Calculated properties

formula, symmetry, case, theory, remark, result
ordered InAs0.5P0.5, P-4m2, Cu_i, r2SCAN+rVV10, -, volume occupied by a single inserted Cu atom 14.1 Å3; ΔM_tot of the cell on adding one Cu atom 0.00 μB
Cu4CaP3, P4/mmm, -, r2SCAN, -, magnetic moment 0.00 μB/atom
Nb4Ra5O15, P-3m1, -, r2SCAN, -, ΔHf -3.12 eV atom⁻¹
Sb2N5F11, C2/c, (001) surface, r2SCAN+rVV10, -, E_surf 0.16 J m-2
CoFe2B2(201) slab, P4/mbm, -, r2SCAN, -, workfunction 5.09 eV
Rb5As2Br2, Cmce, -, r2SCAN+rVV10, -, ΔHf -1.17 eV atom⁻¹
InCu3Te4(102) slab, I-42m, -, RPBE, relaxed again to a volume 9% larger than its try's, adsorption energy of atomic hydrogen at the GGA-RPBE level 0.15 eV
MgCdZn2Te4, I-42m, -, r2SCAN, -, r2SCAN electronic dielectric constant 6.91
RuMnCeGe2(001) slab, I-4m2, -, "learned potential, on a structure that it relaxed and DFT didn't", -, "H adsorption energy from a machine-learned potential (geometry optimized with that potential, not DFT) -0.28 eV"
Al24Sc7SbN32, Cmm2, -, r2SCANh, -, ΔHf -1.48 eV atom⁻¹
Ir5Sc2SiB2(201) slab, P4/mbm, -, r2SCAN, -, E_surf 2.06 J m-2
HfTmN2(110) slab, P4/mmm, -, r2SCAN, -, workfunction 1.68 eV
Ti2SnO6, P-31m, -, r2SCANh, -, atomic volume 10.7 Å3/atom
Ba3Hf2O7, I4/mmm, (001) surface, the study of adsorption in HSE06+D4 (starting from r2SCAN's structures), -, F adsorption energy (HSE06+D4) 0.894 eV
RuGe2(10-1) slab, C2/m, -, RPBE, -, workfunction 4.35 eV
Ru2Mg3La3, C2/m, -, r2SCAN+rVV10, -, magnetic moment 0.00 μB/atom
C11b niobium disilicide(105) slab, -, -, r2SCAN, -, E_surf 1.85 J m-2
Fe11Ru5, P4/mmm, (112) surface, r2SCAN, -, E_surf 2.72 J m-2
Pt4Sr2SiAs2, I-4m2, -, r2SCAN, -, atomic volume 20.2 Å3/atom
InY3O6, R-3, -, r2SCAN, -, r2SCAN electronic dielectric constant 3.80
Ir2Mn, Cm, -, r2SCAN, 45% if the elements aren't told apart, area fraction of the dominant facet family in the Wulff shape 19 %
BiSbS3, Pnma, -, DD-RSH-CAM with spin-orbit coupling, -, theoretical bandgap 1.38 eV
ZrCu2SeS2, C2/m, -, an optimally tuned hybrid (PBE-based), -, SR exact-exchange weight from optimal tuning 24.8 %; quadratic spread of the Wannier function used to tune the functional 0.64 Å²
VPt8, I4/mmm, (211) surface, r2SCAN, -, workfunction 5.08 eV